Simulation summary

A surface Ru atom (bonded to 9 Ru, and to O and C of the adsorbate; 1.2 Å below the adsorbate-free surface's top heavy atom; one of 3 alike) beside intact adsorbed Cr(CO)6 on Ru(0001), with a quarter layer of O in hcp hollows (2×2) (coverage 0.99 per nm²) was studied in r2SCAN ΔSCF on r2SCAN+rVV10 geometries (remark: its lab check passed, but had no case like this; at best metastable, as a reacted form is lower), where its Ru 3d5/2 core-level binding energy relative to E<sub>F</sub> (calibrated against one experimental peak) equals 279.83 eV, its ΔBE(Ru 3d5/2) vs. the substrate peak equals -0.16 eV, its initial-state component of the Ru 3d5/2 binding energy shift with respect to the substrate line equals -0.15 eV and its core-hole screening contribution to the Ru 3d5/2 BE shift relative to the substrate signal equals -0.01 eV.